Computed values

formula; symmetry; theory; remark; result
C2CsO6Pr; P-1; r2SCAN; 4f levels left out; "formation energy relative to the convex hull 0.0 meV/atom; density ρ 4.34 g/cm^3"
GaMg4Sr; Cmcm; r2SCAN; -; "reflectance at 450 nm 71 %; reflectance at 550 nm 69 %; reflectance at 633 nm 64 %; reflectance at 650 nm 63 %"
Ge2SnY2; P4/mbm; r2SCAN; -; DOS(EF) (with SOC) 0.38 per eV per atom
CrMg2O8Ta2; P-1; r2SCAN+U; -; "effective electron mass at 15° to the [110] direction 4.8 m0; effective electron mass at 20° to the [1−10] direction 8.6 m0; effective electron mass at 3° to the [011] direction 14 m0"